compound  system  theory  remark  result
aqueous conversion of [In(OH)2(H2O)4]⁺ (octahedral, singlet) to [In(OH)2(H2O)5]⁺ (pentagonal bipyramidal, singlet)  balanced by liquid water  LC-ωPBE-D3(BJ)/SMD//B3LYP-D4 with no outer waters  not checked against measurements  Gibbs energy change under standard-state conditions at 25 °C 20.3 kJ mol⁻¹
CH3CHCHC(ads) → CH2CHCHC(ads) + H(ads) on the Ru(0001) surface  -  harmonic transition-state theory on r2SCAN+rVV10//rev-vdW-DF2  the same calculation in rev-vdW-DF2 missed its lab check on barriers  log10 k_fwd (s⁻¹) at 200 °C 9.5; log10 k_fwd (s⁻¹) at 300 °C 10.0; log10 k_fwd (s⁻¹) at 400 °C 10.4; lg(k_rev/s⁻¹) at 300 °C, site-normalised, unit coverages 5.5
gaseous SiH2F  name: fluorosilyl radical  PBE0-D3(BJ)//ωB97X-D3(BJ)  not checked against measurements  vertical ionization energy 9.21 eV; EA_v 0.81 eV; vertical detachment energy of the anion 1.89 eV
alpha-alumina  interstitial Ru, net spin 2 μB at charge 0 and 1 μB at charge -1  DD-r2SCAN  the spin is unsure; one charge is never the lowest (negative U)  mass-weighted displacement ΔQ between charge states 0 and -1 11.50 amu^½ Å; largest single-atom relaxation between charge states 0 and -1 0.98 angstrom
SiCl2F adsorbed on Si-terminated PtSi(011) (axes b < a < c)  -  RPBE//rev-vdW-DF2  the same calculation in rev-vdW-DF2 missed its lab check  formation energy relative to HF(g), SiH4(g), HCl(g) and H2(g) -3.01 eV
gaseous C7H7O (SMILES COc1cc[c]cc1)  -  ωB97M-V//ωB97X-D3(BJ)  not checked against measurements; a ground state's spin is unsure  adiabatic ionization energy 8.03 eV
RhCl3···SiH3 pre-reaction complex for gas-phase abstraction leading to RhCl2 + SiH3Cl  doublet  PW6B95-D3(BJ)//ωB97X-D3(BJ)  not checked against measurements; a ground state's spin is unsure  enthalpy relative to the separated reactants at 298 K -271.2 kJ mol⁻¹
a-InGaZnO4 model prepared by cooling at 3 K/ps  O atom (bonded to 2 In and 1 Ga; 3.82 Å from the defect) at an O vacancy (charge +2; the missing O was bonded to 1 Ga and 2 Zn; nearest metals Ga at 2.0 Å, Zn at 2.1 Å, Zn at 2.7 Å, Ga at 3.1 Å and Ga at 3.1 Å)  DFT (r2SCAN)  not checked against measurements; a learned potential made the glass; the structure isn't a minimum in HSE06; includes a lasting rearrangement of the glass; without the cell's charged background, about 0.2 eV higher per unit of positive charge; with the core hole its sign may differ  initial-state contribution to the O 1s binding energy shift from the average over O atoms in the defect-free film -0.28 eV; initial-state chemical shift of the O 1s XPS binding energy from the same atom's defect-free value 0.10 eV
w-GaN:Sc with Sc at 41.7% of cation sites  (0001) film at -2% biaxial strain, one quasi-random Ga28Sc20N48 cell  DFT-PBEsol  not checked against measurements  cell parameter a 3.265 angstrom; c-axis lattice constant 5.304 angstrom
GaN(0001)-2×2, N adatom structure, H-covered  reaction GeH4(g) + H* → GeH3* + H2(g) (exchange with a surface group; the molecule's H atom bonds to the surface group's H atom, and the rest of the molecule stays on the surface) at a surface N adatom, 1.05 nm² cell  r2SCAN+rVV10  not checked against measurements  ΔE_ads before reaction (negative if bound) -0.29 eV; energy of the separated products relative to the separated reactants 0.05 eV; energy of the adsorbed products relative to the separated reactants, before desorption -0.03 eV; energy of desorption of the gaseous product 0.08 eV
F2/H:4H-SiC(0001), with each top-layer Si bonded to a single H  coverage 1.02 per nm², intact  r2SCAN+rVV10  at best metastable, as a reacted form is lower in r2SCAN+rVV10  slab deformation energy 0.00 eV; distortion energy of the adsorbate, E_dist,ads 0.00 eV; interaction energy between the deformed adsorbate and the deformed surface -0.09 eV; adsorption energy contribution from nonlocal vdW correlation -0.06 eV; change in zero-point energy upon adsorption 0.01 eV; highest harmonic vibrational frequency of the adsorbate 1018 cm-1
hexagonal cadmium selenide  O incorporated on the Se sublattice  r2SCAN+rVV10  -  Q_Bader(O), q = 0 -1.20 e